First-principles data

According to DFT (r2SCAN), O-deficient site (V_O) with 2 H added, close to the a-HfO2/a-SiO2 interface (z = 1.5 Å into amorphous SiO2, with z = 0 at interface 1) (remark: one site in one model; not checked against measurements) has an energy gained by binding 2 separate interstitial H atoms from 4.0 Å into a-SiO2 (positive if bound), EF at the middle of the a-HfO2 band gap of 2.29 eV.